Calculated properties

[HSE06-D3(BJ)//r²SCAN+rVV10] a-SiO2 (4.1 OH/nm²), reaction O-H* + HfCp2Cl2 → O-Hf(C5H5)2Cl* + HCl (HfCp2Cl2 = dichlorobis(cyclopentadienyl)hafnium) at a full inhibitor layer of acetic acid (bound by AcOH + OH* → C2H3O2* + H2O; 3.4 per nm²), less one molecule per cell,, 1.45 nm² cell (remark: not checked against measurements; one patch of a glass that a learned potential made; the separated products may be too high; the slab has a lower form): reaction energy (from the separated reactants to the separated products) = -0.16 eV
[RPBE//rev-vdW-DF2] loss of a C atom from CH3C(C)C* to the Rh(111) surface, leaving CH3CC* + C* (remark: not checked against measurements): reaction energy (each species adsorbed separately) = 0.15 eV
[r2SCAN] amorphous-phase InGaZnO4, Zn atom (bonded to 5 O; 3.51 Å from the defect) at interstitial H (charge -1; as H on metal; nearest metals Ga at 1.6 Å, Zn at 1.8 Å, Zn at 2.9 Å, Ga at 3.1 Å and Zn at 3.5 Å) (remark: not checked against measurements; a learned potential made the glass; usually not the lowest form at this charge; includes a lasting rearrangement of the glass; without the cell's charged background, about 0.2 eV higher per unit of positive charge; with the core hole its sign may differ): initial-state Zn 1s binding-energy shift (relative to its element's mean in the defect-free film) = 0.00 eV, initial-state Zn 1s binding-energy shift (relative to the same atom without the defect) = -0.26 eV
[CCSD(T)//ωB97X-D3(BJ)] gas-phase silylation SiHCl3 + SiHCl3 → Si2Cl6 + H2 (remark: not checked against measurements): reaction enthalpy at 298 K = 18.6 kJ/mol